Calculations on the reaction Al(N(CH3)2)I* → AlI* + N(CH3)2* on Al-terminated θ-CuAl2(001) with rev-vdW-DF2 yield an Al-N bond length in the transition state (breaking bond) of 3.06 Å, an abs(ν_imag) at the TS, rigid slab of 78 cm⁻¹, a Bader charge on the adsorbate in the transition state (net) of -1.10 e and a ZPE correction to the forward barrier of -0.07 eV.